## Ca3 Mg2 O3 Ru1 (space group P4/nmm)
r2SCAN+rVV10 results
calculated band gap: 0.00 eV

## KLa7Pt2Rh2Te6 (space group P-3m1)
r2SCAN+rVV10 results
volume: 30.5 Å³/atom

## As1 Cd1 Lu1 Se1 (space group Pnma)
r2SCAN+rVV10 results
density: 7.52 g/cm³
energy above competing phases: 53 meV/atom
cohesive energy: 4.09 eV/atom

## Ge16 Hf6 Sc1 Ta1(130) surface (space group C2)
RPBE results
remark: on the HfTaGe6 side of (130), next to Ta
barrier to splitting gaseous H2 in RPBE: 0.03 eV
barrier to splitting adsorbed H2 in RPBE: 0.34 eV
transition-state energy for splitting H2 in RPBE: 0.03 eV

## InGaS2 (space group Cmc21)
r2SCAN+rVV10 results
net moment: 0.00 μB/atom

## Bi1 La1 Pb1 Y1 (space group Cmcm)
r2SCAN results
volume: 33.1 Å³/atom

## ordered In₀.₅Ga₀.₅Te (space group P6̄m2)
the study of doping limits (r2SCAN+rVV10, against HSE06's band edges) results
p-type doping limit above the valence-band top: -0.70 eV

## K2 S5 Zn2 Zr1 (space group C2/m)
r2SCAN results
shear modulus: 21 GPa
Young's modulus: 52 GPa

## Br6 Hf1 Hg2 (space group P1̄)
r2SCAN+rVV10 results
bulk modulus: 18 GPa

## YCu2ScSe4 (space group P3m1)
HSE06 results
volume: 22.3 Å³/atom

## C1 Pd8 Ta4 (space group Cmmm)
r2SCAN results
calculated band gap: 0.00 eV

## Cs1 Sn1 Te2(203) surface (space group P4/nmm)
r2SCAN+rVV10 results
remark: perhaps lowered by a distortion
surface energy: 0.17 J/m2

## Ca2Mg2Zn4As2Te3Se2 (space group R3m), neutral Te vacancy, Te-rich
r2SCAN+rVV10 results
defect formation energy: 3.83 eV

## NaAl5ON5H (space group C2/m)
r2SCAN results
net moment: 0.00 μB/atom

## Co2 Ru1 Sc12 Si2 Sn1 (space group Immm)
r2SCAN results
remark: the magnetic order is undecided
net moment: 0.00 μB/atom

## Hf1 Ni1 P1(210) surface (space group Pnma), no spin
r2SCAN results
work function: 3.92 eV

## Al1 N2 Nb1 (space group P6₃/mmc)
r2SCANh results
net moment: 0.00 μB/atom

## O1 Ti4 (space group Pmmm)
r2SCAN results
density: 4.88 g/cm³
energy above competing phases: 16 meV/atom
cohesive energy: 5.53 eV/atom
states at Fermi level: 0.66 per eV per atom

## ordered K₀.₅Li₀.₅YGeS₃ (space group P2₁/m)
r2SCAN+rVV10 results
energy of formation: -1.49 eV/atom

## O7 P2 V1(110) surface (space group P1̄)
r2SCAN results
surface energy: 0.76 J/m2

## Sb1 V1 W4 (space group P4/nmm)
r2SCAN results
energy of formation: -0.02 eV/atom

## Ag2 Ga3 Mg2 Na1 S8 (space group P2)
HSE06 results
volume: 22.5 Å³/atom

## W3BeB3 (space group Cmcm)
r2SCAN results
density: 14.12 g/cm³
energy above competing phases: 12 meV/atom
cohesive energy: 6.97 eV/atom
states at Fermi level: 0.29 per eV per atom

## Ag1 Li1 Lu2 O4 (space group P3̄m1)
r2SCAN+rVV10 results
density: 8.18 g/cm³
energy above competing phases: 58 meV/atom
cohesive energy: 5.95 eV/atom

## Cs2 P2 Ru4 Si2 Th1 (space group I4/mmm)
r2SCAN+rVV10 results
net moment: 0.00 μB/atom

## HfTaCN (space group P63mc), (10-11) surface
r2SCAN results
surface energy: 2.61 J/m2

## ordered Li₄GeTe₀.₅Se₃.₅ (space group Pm)
r2SCAN+rVV10 results
bulk modulus: 24 GPa

## Ge1 Lu3 O24 V7 W1 (space group P1)
HSE06 results
remark: the magnetic order is undecided
largest atomic moment: 1.49 μB
magnetisation: 0.17 T
lead of parallel spins over the best other order: 0.0 meV per magnetic atom

## Cs8 F21 H3 K4 La4 (space group P1̄)
r2SCAN results
net moment: 0.00 μB/atom

## Ni2IrPt5Si8 (space group Cm), no spin
r2SCAN results
energy of formation: -0.66 eV/atom

## BiIr2O6 (space group P-31m)
r2SCAN results
energy of formation: -0.94 eV/atom

## Cl2 S2 Ta1 (space group Fddd)
r2SCAN results
bulk modulus: 34 GPa